When tetragonal (P42/nmc) Hf0.5Zr0.5O2 with Gd on 6.25% of the cation sites and compensating vacancies on 1.56% of the O sites (clamped to the polar phase's (111) plane at -2% biaxial strain, in its own lowest orientation, one quasi-random Hf15Zr15Gd2O63 cell) is calculated with DFT (LDA) (remark: not checked against measurements; the tetragonal cell is distorted, and is tetragonal only on average), the mean electronic dielectric constant is 5.27. We ran one-shot HSE06 on r2SCAN+rVV10 orbitals and geometries on a (010) slab in vacuum with 12 cation layers cleaved from bulk θ-Al<sub>2</sub>O<sub>3</sub> (space group C2/m) (indexing cell: 11.8 × 2.9 × 5.6 Å, adsorbates: none) (remark: not checked against measurements; the k-mesh can miss a band edge) and found that its ionisation energy I measured to the upper of the slab's two vacuum levels is 7.62 eV, its ionization energy of the surface with the lower vacuum level is 7.49 eV, its electron affinity referenced to the higher of the slab's two vacuum levels is 3.10 eV, its electron affinity of the surface with the lower vacuum level is 2.96 eV and its theoretical bandgap (counting any surface states) is 4.52 eV. We ran rev-vdW-DF2//r2SCAN+rVV10 on the reaction O-H* + MoCl5 → O-MoCl4* + HCl at a full inhibitor layer of aniline (bound by aniline + OH* → C6H6N* + H2O; 2.7 per nm²) on amorphous MoO3 with 4.1 OH per nm² (a model of molybdenum's native oxide) (1.46 nm² cell) (remark: not checked against measurements; one patch of a glass that a learned potential made) and found that its reaction energy to the fully separated products, referenced to the separated reactants is -0.71 eV. We ran optB88-vdW//rev-vdW-DF2 on the elementary step CH<sub>3</sub>N(C)CH<sub>2</sub>CH(CH<sub>2</sub>)O* + * → CH<sub>3</sub>N(C)CH<sub>2</sub>CHCH<sub>2</sub>* + O* on Ni(111) (remark: the same calculation in rev-vdW-DF2 missed its lab check) and found that its barrier height from the adsorbed reactant to the transition state is 0.42 eV. When the V<sub>Si</sub>-C<sub>Si</sub> complex in Si (elemental silicon) (total magnetic moment 0 μB for q = 0 and 1 μB for q = -1) is calculated with HISS (remark: the spin is unsure; may be a broken-symmetry spin state; such barriers missed their lab check, and real ones can be far lower), the Marcus barrier for electron capture in charge state 0 is 0.26 eV and the hole capture barrier from Marcus theory (initial charge state -1) is 0.75 eV. We ran DFT-PBEsol on MgO in Fm-3m (in shear on (110) along [001], other stresses relaxed) (remark: past the first instability in r2SCAN) and found that its true shear stress at a shear strain of 31.5% is 40.1 GPa, its true shear stress at a shear strain of 33.5% is 40.4 GPa, its true shear stress at a shear strain of 34.2% is 40.4 GPa, its true shear stress at a shear strain of 35% is 40.1 GPa, its true shear stress at a shear strain of 35.9% is 39.7 GPa and its true shear stress at a shear strain of 36.8% is 38.6 GPa. When the reaction Mo(CO)6 → Mo(CO)5* + CO* at a full inhibitor layer of (dimethylamino)trimethylsilane (bound by SiMe3(NMe2) → SiC5H14N* + ½ H2; 2.0 per nm²), less one molecule per cell, on Mo (110), bare (A = 1.54 nm² per cell) is calculated with rev-vdW-DF2//r2SCAN+rVV10 (remark: not checked against measurements; from a constrained structure, not a true saddle), the E<sub>TS</sub> relative to the separated reactants is -5.36 eV and the transition-state destabilization by the inhibitor (positive if raised), inhibited minus uninhibited surface at their respective best sites is -0.74 eV. When the gas-phase reaction GaMe2(NHEt) → GaMe2(NH2) + C2H4 is calculated with transition-state theory on ωB97M-V//PBE0-D3(BJ) (remark: not checked against measurements; a lower saddle may have been missed), the log10 of the high-pressure-limit rate constant in s⁻¹ at 200 °C is -18.6, the log10 of the high-pressure-limit rate constant in s⁻¹ at 300 °C is -13.0 and the log10 of the high-pressure-limit rate constant in s⁻¹ at 400 °C is -9.0.